compound	symmetry	case	functional	remark	top optical phonon [cm⁻¹]
B2 RuAl	-	uniaxial strain ∥ [001]: -1.6%	PET-MAD-S 1.6 (machine-learned potential)	without LO-TO splitting	326
RuPt	R-3m	under biaxial strain of -0.5% in the (0001) plane	PBEsol	without LO-TO splitting	218
Al5NP4	Imm2	-	PET-OMAD-S (machine-learned potential)	without LO-TO splitting	636
hcp Y	P63/mmc	-0.75% uniaxial strain along [11-20]	PET-OMat-S (machine-learned potential)	without LO-TO splitting	139